DFT results

An O atom (bonded to 1 Ga and 3 Zn; to 1 Ga and 2 Zn without the defect; 3.20 Å from the defect) at interstitial H (charge +1; as a hydroxyl; nearest metals Zn at 2.4 Å, Zn at 2.4 Å, Zn at 2.5 Å, Zn at 2.7 Å and Zn at 2.8 Å) in amorphous multicomponent oxide with In, Ga and Zn cations in a mole ratio of 1:1:4 was studied in LAK on r2SCAN geometries (remark: such values missed their lab check; a learned potential made the glass), where its quadrupole coupling C_Q of ¹⁷O equals -3.19 MHz. An O atom (bonded to 1 Ga and 3 Zn at 1.93 to 2.01 Å) in low-density a-InGaZnO₄ (ρ = 5.53 g/cm³) (defect-free, quenched sample 5) was studied in DFT-r2SCAN (remark: such values missed their lab check; a learned potential made the glass), where its quadrupole coupling C_Q of ¹⁷O equals 2.22 MHz and its field-gradient asymmetry η equals 0.39. Within DFT-r2SCAN, an O atom (bonded to 3 In and 1 Zn; 2.95 Å from the defect) at an O vacancy holding two H (charge +2; as one H on metal and a hydroxyl; the missing O was bonded to 3 In and 1 Zn; nearest metals Zn at 2.1 Å, In at 2.1 Å, In at 2.2 Å, In at 2.7 Å and Zn at 2.8 Å) in amorphous In-Zn oxide (In:Zn = 1:3) (remark: such values missed their lab check; a learned potential made the glass) is found to have a quadrupole coupling C_Q of ¹⁷O of -4.10 MHz and a field-gradient asymmetry η of 0.85. Within LAK on r2SCAN geometries, an O atom (bonded to 3 In and 1 Zn; 3.94 Å from the defect) at interstitial H (charge -1; as a hydroxyl; nearest metals In at 2.6 Å, In at 2.7 Å, In at 3.0 Å, Zn at 3.0 Å and In at 3.2 Å) in amorphous In-Ga-Zn oxide (In:Ga:Zn = 4:2:3) (remark: such values missed their lab check; a learned potential made the glass; metals trap two of the electrons, and in HSE06 such forms are almost never as stable as charge +1) is found to have a quadrupole coupling C_Q of ¹⁷O of -3.25 MHz.